DFT results

SiO$_{2}$(101) (α-cristobalite, 4.9 single silanols/nm²), band of the C-C stretch of CH bonded to two C and Hf (the higher in wavenumber of 2 such; 2 modes per cell) at the reacting site after the step O-Hf(C5H5)(NMe2)2* → O-HfH(C5H5)(NMe2)* + MeN=CH2 (earlier: HfCp(NMe2)3 binds at O-H and loses NMe2 as HNMe2), 1.6 nm² cell
functional: r²SCAN+rVV10
remark: such values missed their lab check in r2SCAN+rVV10; the product may have lower forms
intensity-weighted band center in the harmonic approximation: 1394 cm-1
harmonic frequency with H replaced by D: 1366 cm-1

H-covered Si(001)-2×1, gain peak (mostly the Si-H stretch of SiH bonded to three Si) in the infrared difference spectrum (after less before, reacting groups only, field normal to the surface, 20 cm-1 line width) of the step BH3(g) + H* → BH2* + H2(g) (at a surface Ge atom next to Si), 2.4 nm² cell
functional: r²SCAN+rVV10
remark: the product may have lower forms
harmonic frequency ω: 2187 cm-1

β-Si3N4(0001) with 6.0 NH2 and 6.0 NH per nm², band of the bend of CH bonded to two C and Hf (mixed with the C-C stretch of CH bonded to two C and Hf; the 2nd highest in wavenumber of 5 such; 2 modes per cell) at the reacting site after the step N-H* + HfCp(NMe2)3 → N-Hf(C5H5)(NMe2)2* + HNMe2, 1.5 nm² cell
functional: PBEsol
remark: such values missed their lab check in r2SCAN+rVV10; the product may have lower forms
intensity-weighted band center in the harmonic approximation: 1041 cm-1

hydroxylated (001) face of monoclinic-phase HfO$_{2}$ with bridge-bonded OH at an areal density of 7.6 nm⁻², band of the O-H stretch of hydrogen-bonded OH bonded to two Hf (the higher in wavenumber of 2 such; one mode per cell) at the reacting site after the step O-H* + HfCl4 → O-HfCl3* + HCl, 1.1 nm² cell
functional: r²SCAN+rVV10
remark: such values missed their lab check in r2SCAN+rVV10; the product may have lower forms
harmonic frequency ω: 3536 cm-1
harmonic frequency with H replaced by D: 2573 cm-1